monoclinic HfGe5N4O6 [Cm, monoclinic] / GGA-PBE (remark: doubtful: it includes the strain energy of another functional's geometry) / energy of mixing from Hf3N2O3 and Ge3N2O3 in the Cmcm structure: 56.87 meV/atom